Computed values

Zn2SeS in P-4m2 | the Wannier-Mott model (on r²SCAN's masses and permittivity) (remark: by the Wannier-Mott model) | first singlet exciton binding energy using G0W0 levels 0.0425 eV
Hg3ZnS4 in P-43m | the Wannier-Mott model (on r²SCAN's masses and permittivity) (remark: by the Wannier-Mott model) | first singlet exciton binding energy using G0W0 levels 0.0072 eV